Simulation summary

At the r2SCAN ΔSCF level, the nearest metal to an H on metal at an O vacancy holding one H (charge +1) in indium gallium oxide (amorphous, 1 In per 5 Ga) (remark: not checked against measurements; a learned potential made the glass; without the cell's charged background, about 0.2 eV higher per unit of positive charge; some sites aren't minima in HSE06; some sites include a lasting rearrangement of the glass) shows a mean Ga 2p core-level binding-energy shift over 24 Ga sites (relative to the Ga mean in the defect-free film) of 0.09 eV, a lowest Ga 2p binding energy shift among 24 Ga sites with respect to the Ga average in the defect-free film of -0.47 eV, a maximum ΔE_B(Ga 2p) over 24 Ga-occupied sites, referenced to the mean for Ga in the defect-free film of 0.80 eV, a mean Ga 2p binding-energy shift of the 16 sites coordinated by 3 O and 1 H, referenced to the mean for Ga in the defect-free film of 0.09 eV and a mean Ga 2p binding-energy shift of the 8 sites coordinated by 4 O and 1 H, referenced to the mean for Ga in the defect-free film of 0.10 eV.
According to LAK ΔSCF on r2SCAN geometries, a Ga atom (neighbours O at 1.85, 1.88, 1.90 and 1.94 Å; nearest metal Ga at 2.87 Å; 3.09 Å from the defect) at interstitial H (charge +1; as a hydroxyl; nearest metals Ga at 2.4 Å, Zn at 2.5 Å, Ga at 3.0 Å, Ga at 3.1 Å and Ga at 3.2 Å) in gallium zinc oxide (amorphous, 5 Ga per 1 Zn) (remark: not checked against measurements; a learned potential made the glass; without the cell's charged background, about 0.2 eV higher per unit of positive charge) has a ΔBE(Ga 2p) relative to the Ga mean in the defect-free film of 0.44 eV.